First-principles data

Q: What does r2SCAN give for CsSr4(BO3)3 (space group Ama2)?
A: The avg. Bader charge (Cs) is 0.82 e, the avg. Bader charge (Sr) is 1.63 e, the avg. Bader charge (B) is 2.38 e and the avg. Bader charge (O) is -1.61 e.

Task: estimate the r2SCAN result for EuAu2 (space group Imma).
Answer: avg. Bader charge (Eu) 1.43 e and avg. Bader charge (Au) -0.71 e

Q: What does r2SCAN give for V4MnGa (space group P4/mmm)?
A: The avg. Bader charge (V) is 0.33 e, the avg. Bader charge (Mn) is -0.45 e and the avg. Bader charge (Ga) is -0.87 e.

Task: estimate the r2SCAN result for YNiGa3Ge (space group I4mm).
Answer: avg. Bader charge (Y) 1.62 e, avg. Bader charge (Ni) -0.68 e, avg. Bader charge (Ga) -0.02 e and avg. Bader charge (Ge) -0.88 e

Q: What does r2SCAN give for Na2SbB3O8 (space group P21/c)?
A: The avg. Bader charge (Na) is 0.90 e, the avg. Bader charge (Sb) is 3.14 e, the avg. Bader charge (B) is 2.43 e and the avg. Bader charge (O) is -1.53 e.

Q: What does r2SCAN give for CdO (space group I4/mcm)?
A: The avg. Bader charge (Cd) is 1.23 e and the avg. Bader charge (O) is -1.23 e.

Q: What does r2SCAN give for CaY12Ni6 (space group Im-3)?
A: The avg. Bader charge (Ca) is 0.93 e, the avg. Bader charge (Y) is 0.90 e and the avg. Bader charge (Ni) is -1.95 e.

Q: What does r2SCAN+rVV10 give for RbLaTe4 (space group P4/nbm)?
A: The avg. Bader charge (Rb) is 0.79 e, the avg. Bader charge (La) is 1.70 e and the avg. Bader charge (Te) is -0.62 e.

Task: estimate the r2SCAN result for MoZn2 (space group Fd-3m).
Answer: avg. Bader charge (Mo) 0.31 e and avg. Bader charge (Zn) -0.16 e

Q: What does r2SCAN give for NaAg2YF6 (space group C2/m)?
A: The avg. Bader charge (Na) is 0.91 e, the avg. Bader charge (Ag) is 0.77 e, the avg. Bader charge (Y) is 2.37 e and the avg. Bader charge (F) is -0.80 e.

Task: estimate the r2SCAN+rVV10 result for KSbS2 (space group C2/c).
Answer: avg. Bader charge (K) 0.82 e, avg. Bader charge (Sb) 1.20 e and avg. Bader charge (S) -1.01 e

Q: What does r2SCAN give for Ag8Ga2Al3 (space group C2/m)?
A: The avg. Bader charge (Ag) is -0.40 e, the avg. Bader charge (Ga) is 0.08 e and the avg. Bader charge (Al) is 1.02 e.